DFT results

Task: estimate the DFT-r2SCAN result for the B-on-Ge defect in atomic layer 2 (site 3, next to 1 Ge and 3 Si atoms) of the Si0.5Ge0.5/amorphous Ti0.33(Si,Ge)0.67 junction, sample 1.
Answer: volume added by the dopant -13.0 Å³, energy left once the dopant is taken out 0.0012 eV and volume change left once the dopant is taken out, in size 0.10 Å³

Task: estimate the PET-MAD (a learned potential) result for a (10-13) grain boundary in Ru, second form, with O for its tight atom.
Answer: segregation energy per defect -1.11 eV, boundary energy 0.117 J/m² and excess volume 0.485 Å

Q: What does PET-MAD (a learned potential) give for a Σ17(410) grain boundary in Cu with S for its roomy atom and its tight atom taken out?
A: The segregation energy per defect is -0.949 eV and the excess volume is 1.02 Å.

Task: estimate the DFT-r2SCAN result for the Se-on-Ge defect in atomic layer 4 (site 5, next to 2 Ge and 2 Si atoms) of the Si0.5Ge0.5/amorphous Ti0.50(Si,Ge)0.50 junction, wide sample 4.
Answer: volume added by the dopant 7.87 Å³, energy left once the dopant is taken out -0.00030 eV and volume change left once the dopant is taken out, in size 0.091 Å³

Task: estimate the a tunnelling model on HSE06 + SOC result for the antimony dopant replacing silicon at film site 4, next to 7 Ti and 3 Si atoms, in sample 3 of an amorphous Ti0.50Si0.50 contact to silicon.
Answer: log10 of the contact resistivity in Ω cm² -9.31

Q: What does LDA (SIESTA, on a learned potential's structure, single-ζ) give for a Σ5(310) grain boundary in Mo with S at interstitial site 1 (3-fold supercell)?
A: The specific resistance is 0.8232 fΩ m².

Q: What does a tunnelling model on r2SCAN (VASP, unrelaxed, spin orbit: False) give for the indium impurity occupying silicon site 1 in plane 1, surrounded by 4 Si, at an amorphous Ti0.50Si0.50 contact on silicon (wide sample 7)?
A: The log10 of the contact resistivity in Ω cm² is -9.02.